Computed values

Substitutional sodium in cubic diamond (C) (neutral defect with 3 unpaired electrons) was studied in DFT-HSE06 (remark: from a small supercell, whose images affect the defect strongly; rough, as an atom is too loosely held to be harmonic), where its stretching force constant between Na and C (the 3 nearest C) equals 19.9 eV/Å² and its stretching force constant between Na and C (the 4th nearest C) equals 18.9 eV/Å².